{"compound": "W2IrRh", "space_group": "I4/mmm, #139", "system": "(1 0 0) surface plane, 3.9 Å film", "method": "rMS-RPBEl", "remark": "doubtful: it includes the strain energy of another functional's geometry", "γ_surf [J m⁻²]": 3.24}
{"compound": "NiAl5", "space_group": "P4/mmm, #123", "system": "(1 1 0) surface plane, 9.9 Å film", "method": "r2SCAN+rVV10", "γ_surf [J m⁻²]": 1.43}
{"compound": "Sc6BiSe3", "space_group": "P21/m, #11", "system": "(0 1 0) surface plane, 7.7 Å film", "method": "BEEF-vdW", "remark": "doubtful: it includes the strain energy of another functional's geometry", "γ_surf [J m⁻²]": 0.88}
{"compound": "Ta3Nb5", "space_group": "P4/mmm, #123", "system": "(1 1 0) surface plane, 9.3 Å film", "method": "MACE-MPA-0 (machine-learned potential)", "γ_surf [J m⁻²]": 2.08}
{"compound": "Co2PdSi2", "space_group": "P4/mbm, #127", "system": "(1 0 0) surface plane, 13.2 Å film", "method": "PET-OMat-S (machine-learned potential)", "γ_surf [J m⁻²]": 2.04}
{"compound": "Lu2Au2In", "space_group": "P4/mbm", "system": "(100) surface, 3.9 Å film", "method": "HISS", "remark": "doubtful: it includes the strain energy of another functional's geometry", "γ_surf [J m⁻²]": 1.28}
{"compound": "SrMgAg", "space_group": "P4/nmm, #129", "system": "(1 0 0) surface plane, 11.3 Å film", "method": "TM", "remark": "doubtful: it includes the strain energy of another functional's geometry", "γ_surf [J m⁻²]": 0.76}
{"compound": "Ti4SiC2As", "space_group": "P-6m2, #187", "system": "(11-20) surface plane, 4.6 Å film", "method": "vdW-DF3-opt1", "remark": "doubtful: it includes the strain energy of another functional's geometry", "γ_surf [J m⁻²]": 2.50}
{"compound": "RhAl8", "space_group": "I4/mmm, #139", "system": "(1 1 0) surface plane, 11.9 Å film", "method": "HSE06", "remark": "doubtful: it includes the strain energy of another functional's geometry", "γ_surf [J m⁻²]": 1.09}
{"compound": "Sc2PdAu", "space_group": "P4/mmm, #123", "system": "(1 1 0) surface plane, 9.4 Å film", "method": "r2SCAN+SOC", "γ_surf [J m⁻²]": 1.27}
{"compound": "Cu2HgGeSSe3", "space_group": "Cm, #8", "system": "(0 1 0) surface plane, 4.0 Å film", "method": "LDA", "remark": "doubtful: it includes the strain energy of another functional's geometry", "γ_surf [J m⁻²]": 0.56}
{"compound": "La3NTeSe", "space_group": "P21/m", "system": "(110) surface, 3.8 Å film", "method": "HSE06", "remark": "doubtful: it includes the strain energy of another functional's geometry", "γ_surf [J m⁻²]": 0.65}